CdZn$_4$Te$_5$ in I-4m2, light: lamp, lifetime: 1, gap: HSE06, bands: semilocal; a photovoltaic cell's simulation (drift-diffusion, with HSE06's gap and AMSET on r2SCAN's bands); η$_{cell}$ under lamp irradiation: 31.0 %; Voc (lamp illumination): 0.88 V; short-circuit photocurrent normalised to incident optical power from the lamp: 448 mA/W; PV cell fill factor in lamplight: 79 %
TaOI$_2$Br in C2/m, light: lamp, lifetime: 1, gap: G0W0, bands: semilocal; a photovoltaic cell's simulation (drift-diffusion, with G0W0's gap and AMSET on r2SCAN's bands); η$_{cell}$ under lamp irradiation: 1.8 %; Voc (lamp illumination): 1.25 V; short-circuit photocurrent normalised to incident optical power from the lamp: 19 mA/W; PV cell fill factor in lamplight: 76 %